Calculated properties

Compound  Case  Theory  Remark  Bader charge on O in the ground state [e]  Final-state Bader charge of O, including the core-hole charge [e]  Bader electrons gained by the adsorbate upon core-hole creation (overestimates the charge transfer)
hydroxylated monoclinic HfO2(001), with 7.6 bridging OH per nm²  O atom (bonded to H and C; donating an H bond to O) of intact adsorbed acetic acid, coverage 0.95 per nm²  r2SCAN on r2SCAN+rVV10 geometries  at best metastable, as a reacted form is lower  -1.23  -0.71  0.16